When electrons in SrZnSn (space group P63/mmc) is calculated with r2SCAN + SOC (remark: The undoped crystal's own electrons and holes change the coefficient by 10 μV/K or more up to 10²¹ per cm³ at 300 K, up to 10²¹ at 600 K and up to 10²¹ at 900 K, and the second set's often at heavier doping and lower temperature too. Those values hang on the overlap, and on giving electrons and holes the same relaxation time. r2SCAN can close a real gap. HSE06 gives these bands no gap), the Seebeck coefficient at 900 K (doping 1e+18 per cm³) is -20 μV/K, the Seebeck coefficient at 900 K (doping 1e+19 per cm³) is -21 μV/K, the Seebeck coefficient at 900 K (doping 1e+20 per cm³) is -34 μV/K and the Seebeck coefficient at 900 K (doping 1e+21 per cm³) is -95 μV/K.
We ran HSE06 + SOC on holes in Cu2MoSe4 (space group I-42m) and found that its Seebeck coefficient at 900 K (doping 1e+18 per cm³) is 713 μV/K, its Seebeck coefficient at 900 K (doping 1e+19 per cm³) is 516 μV/K, its Seebeck coefficient at 900 K (doping 1e+20 per cm³) is 323 μV/K and its Seebeck coefficient at 900 K (doping 1e+21 per cm³) is 155 μV/K.
When conduction electrons in K2NaAlF6 (space group Fm-3m) is calculated with HSE06 + SOC, the Seebeck coefficient at 900 K (doping 1e+18 per cm³) is -555 μV/K, the Seebeck coefficient at 900 K (doping 1e+19 per cm³) is -358 μV/K and the Seebeck coefficient at 900 K (doping 1e+20 per cm³) is -173 μV/K.
We ran HSE06 + SOC on conduction electrons in Ruddlesden–Popper NaLaTiO4 and found that its Seebeck coefficient at 900 K (doping 1e+18 per cm³) is -658 μV/K, its Seebeck coefficient at 900 K (doping 1e+19 per cm³) is -460 μV/K, its Seebeck coefficient at 900 K (doping 1e+20 per cm³) is -262 μV/K and its Seebeck coefficient at 900 K (doping 1e+21 per cm³) is -81 μV/K.
We ran HSE06 + SOC on holes in rhombohedral CsGeBr3 and found that its Seebeck coefficient at 900 K (doping 1e+18 per cm³) is 398 μV/K, its Seebeck coefficient at 900 K (doping 1e+19 per cm³) is 212 μV/K and its Seebeck coefficient at 900 K (doping 1e+20 per cm³) is 82 μV/K.
When holes in austinite CaZn(AsO4)(OH) is calculated with HSE06 + SOC, the Seebeck coefficient at 900 K (doping 1e+18 per cm³) is 776 μV/K, the Seebeck coefficient at 900 K (doping 1e+19 per cm³) is 577 μV/K, the Seebeck coefficient at 900 K (doping 1e+20 per cm³) is 379 μV/K and the Seebeck coefficient at 900 K (doping 1e+21 per cm³) is 177 μV/K.
We ran HSE06 + SOC on electrons in Cu2ZnGeTe4 (space group I-4) and found that its Seebeck coefficient at 900 K (doping 1e+18 per cm³) is -62 μV/K, its Seebeck coefficient at 900 K (doping 1e+19 per cm³) is -241 μV/K, its Seebeck coefficient at 900 K (doping 1e+20 per cm³) is -179 μV/K and its Seebeck coefficient at 900 K (doping 1e+21 per cm³) is -82 μV/K.
We ran r2SCAN + SOC on holes in As2S5 (space group Fdd2) and found that its Seebeck coefficient at 900 K (doping 1e+18 per cm³) is 756 μV/K, its Seebeck coefficient at 900 K (doping 1e+19 per cm³) is 557 μV/K, its Seebeck coefficient at 900 K (doping 1e+20 per cm³) is 359 μV/K and its Seebeck coefficient at 900 K (doping 1e+21 per cm³) is 166 μV/K.
We ran HSE06 + SOC on conduction electrons in LaCoC2 (space group Cc) and found that its Seebeck coefficient at 900 K (doping 1e+18 per cm³) is -46 μV/K, its Seebeck coefficient at 900 K (doping 1e+19 per cm³) is -68 μV/K, its Seebeck coefficient at 900 K (doping 1e+20 per cm³) is -197 μV/K and its Seebeck coefficient at 900 K (doping 1e+21 per cm³) is -138 μV/K.
We ran HSE06 + SOC on holes in LiSrSb (space group Pnma) and found that its Seebeck coefficient at 900 K (doping 1e+18 per cm³) is 521 μV/K, its Seebeck coefficient at 900 K (doping 1e+19 per cm³) is 336 μV/K and its Seebeck coefficient at 900 K (doping 1e+20 per cm³) is 167 μV/K.
We ran r2SCAN + SOC on holes in Al2GeTe (space group I-42d) and found that its Seebeck coefficient at 900 K (doping 1e+18 per cm³) is 660 μV/K, its Seebeck coefficient at 900 K (doping 1e+19 per cm³) is 468 μV/K, its Seebeck coefficient at 900 K (doping 1e+20 per cm³) is 280 μV/K and its Seebeck coefficient at 900 K (doping 1e+21 per cm³) is 122 μV/K.
When conduction electrons in AgZn3InS5 (space group P1) is calculated with r2SCAN + SOC, the Seebeck coefficient at 900 K (doping 1e+18 per cm³) is -430 μV/K, the Seebeck coefficient at 900 K (doping 1e+19 per cm³) is -238 μV/K and the Seebeck coefficient at 900 K (doping 1e+20 per cm³) is -89 μV/K.
We ran r2SCAN + SOC on electrons in T-YTaO4 (space group I41/a) and found that its Seebeck coefficient at 900 K (doping 1e+18 per cm³) is -814 μV/K, its Seebeck coefficient at 900 K (doping 1e+19 per cm³) is -615 μV/K, its Seebeck coefficient at 900 K (doping 1e+20 per cm³) is -417 μV/K and its Seebeck coefficient at 900 K (doping 1e+21 per cm³) is -218 μV/K.
When holes in K2AuBi (space group Cmcm) is calculated with HSE06 + SOC, the Seebeck coefficient at 900 K (doping 1e+18 per cm³) is 726 μV/K, the Seebeck coefficient at 900 K (doping 1e+19 per cm³) is 543 μV/K, the Seebeck coefficient at 900 K (doping 1e+20 per cm³) is 346 μV/K and the Seebeck coefficient at 900 K (doping 1e+21 per cm³) is 158 μV/K.
We ran HSE06 + SOC on conduction electrons in ZnC4N2H4I2 (space group P2_1/m) and found that its Seebeck coefficient at 900 K (doping 1e+18 per cm³) is -753 μV/K, its Seebeck coefficient at 900 K (doping 1e+19 per cm³) is -554 μV/K, its Seebeck coefficient at 900 K (doping 1e+20 per cm³) is -355 μV/K and its Seebeck coefficient at 900 K (doping 1e+21 per cm³) is -153 μV/K.
We ran HSE06 + SOC on holes in Mg3CdSe4 (space group P-43m) and found that its Seebeck coefficient at 900 K (doping 1e+18 per cm³) is 745 μV/K, its Seebeck coefficient at 900 K (doping 1e+19 per cm³) is 547 μV/K, its Seebeck coefficient at 900 K (doping 1e+20 per cm³) is 351 μV/K and its Seebeck coefficient at 900 K (doping 1e+21 per cm³) is 173 μV/K.